DFT results

tetragonal GdMo2Al4 [I4/mmm, no. 139], 155Gd Mössbauer spectrum / r2SCAN / isomer shift against a source in SmPd3 (Gd): 0.44 mm/s / quadrupole coupling (Gd): 1.43 mm/s / field gradient Vzz (Gd): 3.25 ×10²¹ V/m² / field gradient's asymmetry (Gd): 0.00
orthorhombic CsLiNpO3 [Cmcm, no. 63] / r2SCAN+U / mean Bader charge (Cs): 0.83 e / mean Bader charge (Li): 0.87 e / mean Bader charge (Np): 2.42 e / mean Bader charge (O): -1.38 e
Ca2MgMoO6 [P21/c] / r2SCAN shifted to the HSE06 gap / refractive index at long wavelengths: 2.17 / electronic permittivity: 4.72 / refractive index at 589 nm: 2.27 / birefringence at long wavelengths: 0.024 / birefringence at 589 nm: 0.029 / Abbe number: 16
thiospinel Co2MnS4 / r2SCAN / electron effective mass: 1.00 electron masses
orthorhombic TlPd2F5 [Imma, no. 74] / r2SCAN shifted to the HSE06 gap / calculated onset above band gap: 0.33 eV / onset of direct absorption at 10 per μm: 3.86 eV / direct absorption at 589 nm: 0.00 per μm / efficiency of an ideal solar cell 0.5 μm thick by direct absorption: 7.8 %
monoclinic C8H7Co2O6P [Cc, no. 9] / r2SCAN+rVV10 / bulk modulus: 28 GPa
orthorhombic HfGeS4 [Cmc21, no. 36] / r2SCAN+rVV10 / hole mass (along c): 0.30 m_e / hole mass (along b): 0.90 m_e / hole mass (along a): 1.2 m_e
monoclinic ScCu3Ge2 [C2/m, no. 12] / r2SCAN / colour CIELAB (L*): 78 / colour CIELAB (a*): 1 / colour CIELAB (b*): 1 / colour CIELAB (C*): 2
rhombohedral Ti2AsTe2 [R-3m, no. 166] / r2SCAN+rVV10 / shear modulus: 27.7 GPa / Young's modulus: 68.7 GPa / Poisson ratio: 0.24 / density: 6.14 g/cm³ / hydrostatic bulk modulus: 38.4 GPa / universal anisotropy index: 2.0
C13H13F2NO5 [P-1] / r2SCAN+rVV10 / electron density of states mass: 6.5 m_e / effective density of conduction states at 300 K: 4.1e+20 per cm³ / distance to the next conduction band: 0.10 eV / hole mass: 13 m_e / hole density of states mass: 10 m_e / effective density of valence states at 300 K: 7.9e+20 per cm³
hexagonal Li2CuP [P63/mmc, no. 194] / r2SCAN / field gradient's asymmetry (P): 0.00
trigonal NaCaCeCl6 [P-31c, no. 163] / r2SCAN+U shifted to the HSE06 gap / onset of direct absorption at 1 per μm: 6.21 eV / calculated onset above band gap: 1.36 eV / onset of direct absorption at 10 per μm: 7.83 eV / direct absorption at 589 nm: 0.00 per μm / efficiency of an ideal solar cell 0.5 μm thick by direct absorption: 0.0 %